According to N12, zirconium germanate in Cmmm, No. 65 (at a pressure of 4 GPa) has a theoretical direct band gap of 1.676 eV.
According to TPSSh, Sc5YN6 in Pmmm has a theoretical direct band gap of 0.609 eV.
According to HSE12, AcSCl in F-43m has a theoretical direct band gap of 5.167 eV.
At the optB88-vdW level, AgSnGaF6 in P312, No. 149 (-2% biaxial strain parallel to (11-20)) shows a theoretical direct band gap of 2.581 eV.
According to HISS, rhombohedral BTO in R3m, No. 160 (-1.6% biaxial strain parallel to (11-20)) has a theoretical direct band gap of 4.713 eV. Measurements on unstrained BaTiO3 (tetragonal, P4mm) find a smallest direct gap of 3.05 eV (single crystal, 298 K, from k^2 extrapolation, optical absorption edge).
At the HSE06 level, CdHgZn5S7 in R3m shows a theoretical direct band gap of 1.971 eV.
At the PBEsol+SOC level, caesium selenide in Fm-3m, No. 225 (constrained to the Cs2S lattice) shows a theoretical direct band gap of 2.548 eV.
According to RS-DDH, Al5P4As in I-4 (at 2 GPa) has a theoretical direct band gap of 2.599 eV.